{"formula": "InP (space group F-43m) doped with 6.1×10²⁰ cm⁻³ Ca occupying 3.12% of the In sublattice", "case": "periodic array of neutral dopants, at the undoped r2SCAN+rVV10 lattice, no spin-orbit coupling", "xc": "LAK on r2SCAN geometries", "remark": "the same calculation in HSE06 missed its lab check", "energy upshift ΔE of the fundamental absorption edge [eV]": 0.334, "hole conductivity effective mass [mₑ]": 0.670, "unscreened plasma frequency [eV]": 1.12}
{"formula": "clean Ir(111) surface", "case": "surface Ir atom (bonded to 9 Ir, and to 2 C of the adsorbate; 0.3 Å above the adsorbate-free surface's top heavy atom; one of 2 alike) beside the adsorbed product of the step C5H5* → C5H4* + H* (earlier: Cp is adsorbed alone), coverage 0.98 per nm²", "xc": "r2SCAN on r2SCAN+rVV10 geometries", "remark": "the product may have lower forms", "Bader charge on Ir in the ground state [e]": 0.02, "Bader charge on Ir in the core-hole state, including the charge of the hole [e]": -0.12, "peak-to-peak variation of the initial-state iridium 4f7/2 shift among like atoms [eV]": 0.22}
{"formula": "m-zirconium(IV) oxide", "case": "substitutional yttrium impurity at the zirconium site adjacent to a fluorine interstitial defect, charge -2, atom: O with 2 Zr at 2.01 to 2.11 Å, 1 Y at 2.27 Å, 1 F at 2.35 Å and 1 O at 2.44 Å, 2.3 Å from the defect", "xc": "PBEsol ΔSCF on r2SCAN geometries", "remark": "such values missed their lab check", "O 1s core-level shift relative to the same site in the perfect crystal [eV]": -0.88, "O 1s core-level binding energy shift relative to the average over O sites in the perfect crystal [eV]": -1.10}
{"formula": "zincblende gallium monophosphide", "sg": "F-43m, No. 216", "case": "substitutional antimony impurity at the gallium site, net spin 1 μB at charge +1 and 0 μB at charge 0", "xc": "HSE06", "remark": "such values missed their lab check", "structural relaxation energy of the q = +1 state from the atomic positions of the q = 0 state [eV]": 0.32, "dimensionless Huang–Rhys coupling constant S for the defect relaxing in charge state +1 from its charge 0 geometry": 35, "1D effective phonon energy ħΩ, charge +1, +1/0 CCD [meV]": 9, "structural relaxation energy of the q = 0 state from the atomic positions of the q = +1 state [eV]": 0.25, "dimensionless Huang–Rhys coupling constant S for the defect relaxing in charge state 0 from its charge +1 geometry": 19, "1D effective phonon energy ħΩ, charge 0, +1/0 CCD [meV]": 12}